Calculations on an O vacancy with 2 H added, near the interface between amorphous SiO$_2$ and the amorphous InGaZnO$_4$ beneath it (model 2) (5.7 Å deep in a-SiO$_2$, measured from interface 2) with r²SCAN (remark: one site in one model; the passivant doesn't stay bonded at the defect; includes a wider rearrangement of the stack; an unsure charge correction; not checked against measurements) yield a BE (positive if bound) vs. 2 separate interstitial H 5.0 Å into a-SiO$_2$, E$_F$ set at the a-InGaZnO$_4$ VBM of 1.14 eV.